Computed values

ordered Ba<sub>0.5</sub>Sr<sub>0.5</sub>Cd<sub>1.5</sub>Hg<sub>0.5</sub> (R3m, #160) was studied in rMS-RPBEl (remark: doubtful: it includes the strain energy of another functional's geometry), where its E<sub>mix</sub> (ref. BaSrHg<sub>4</sub> and BaSrCd<sub>4</sub>, both F-43m) equals -10.13 meV atom⁻¹.